Compound  Space group  Case  Method  V/N [A^3/atom]
HgZnS2  P-4m2, tetragonal  uniaxial strain ε = -0.75% along [100]  DFT-PBEsol  22.0